La4Y2O9 [P3m1], Ba substituting for La (site 3 of 4), 1 in 12 | MACE-MPA-0 (machine-learned potential) | substitution energy: 3.08 eV
TiSe [Pnma], (100)-oriented surface, 16.0 Å thick layer | PBEsol (remark: doubtful: the cells may differ in a second way, such as a distortion that only some of them made, so their differences needn't come from the stated change) | surface energy: 1.75 J/m2
NbMoAl6 [P4/mmm] | PBE (remark: doubtful) | density of states within about 0.4 eV of the Fermi level: 0.387 states/eV per atom
TiTaAl4 [Amm2] | PBEsol (remark: doubtful: it includes the strain energy of another functional's geometry) | energy of formation: -0.34 eV/atom
Hf2SnO6, sheet | PBE (remark: doubtful) | hole mass (harmonic mean over directions): 3.670 m_e
LaY3O6 [Cm], (010) surface, 3.7 Å film | PBE | calculated smallest direct gap: 2.904 eV
ordered Hf0.5Ti0.5O2 [Pmn2_1], (100)-oriented surface, 5.8 Å thick layer | PBEsol | electron affinity: 3.52 eV
ordered K0.5Na0.5LiTe [Pmma], (110)-oriented surface, 9.3 Å thick layer | SevenNet-l3i5 (machine-learned potential) | surface energy: 0.28 J/m2
LaSb2 [Cmce], (110)-oriented surface, 6.7 Å thick layer | PBE | surface energy: 0.62 J/m2
Co2HfSi2 [I4/mmm], (100) surface, 3.7 Å film | PBEsol | mean distance to the nearest neighbour: 2.311 Å | distance between the film's outermost nuclei: 2.511 Å | shortest distance between two atoms: 2.215 Å
Bi3SbTe6, Sn-on-Bi substitution (site 2 of 3) in a sheet, sublattice concentration 1/6 | PBEsol | substitution energy: 0.28 eV
Cd5S2SeTe2 [Cm] | HSE06 | calculated widest gap near the Fermi level: 0.876 eV | calculated gap between filled and empty levels: 0.876 eV